Si3As4O12 [No. 1] by r²SCAN+rVV10 -> B0 31 GPa
CaY4Ga3 [No. 140] by r²SCAN -> B0 57 GPa
LiIn4P3Te2 [No. 119] by r²SCAN+rVV10 -> B0 48 GPa
Nb3Bi [No. 223] by r²SCAN -> B0 168 GPa
VCrAl2 [No. 225] by r²SCAN -> B0 115 GPa
Cs2HgSnSe2S2 [C2/c] by r²SCAN -> B0 21 GPa
Sc2IrZn [No. 225] by PBEsol -> B0 130 GPa
CaFe2O4-type BaDy2O4 by r²SCAN -> B0 127 GPa
Y3C2 [No. 164] by r²SCAN -> B0 57 GPa
Sc2AsS [R-3m] by r²SCAN -> B0 96 GPa
Mn3ScO6 [No. 206] by r²SCAN -> B0 170 GPa
Ga2Se5 [No. 18] by r²SCAN+rVV10 -> B0 29 GPa